In1 Sb1 (Pnnm, #58) / r2SCAN+rVV10 / formation energy -0.14 eV per atom [measured: In1 Sb1 (zincblende, F-43m): formation enthalpy -30.5 kJ/mol, or -0.158 eV/atom (300 K)]
As2 Ge1 Se5 (R-3m, #166), non-spin-polarized / r2SCAN+rVV10 / formation energy -0.12 eV per atom
Al1 Sc3 Te6 (P-1, #2), non-spin-polarized / r2SCAN+rVV10 / formation energy -1.15 eV per atom
As1 Fe1 Se2 Ti1 (P2₁/m, #11) / r2SCAN+rVV10 / formation energy -0.81 eV per atom
Al1 N5 Si3 (Pna2₁, #33) / r²SCAN / formation energy -1.31 eV per atom
Ca1 Mn1 N3 Ti1 (C2/m, #12) / r2SCAN+U / formation energy -1.11 eV per atom
SiP2N4S (P21) / r2SCAN+rVV10 / formation energy -0.63 eV per atom
P4 Pt3 (P2₁/c, #14) / r2SCAN+rVV10 / formation energy -0.64 eV per atom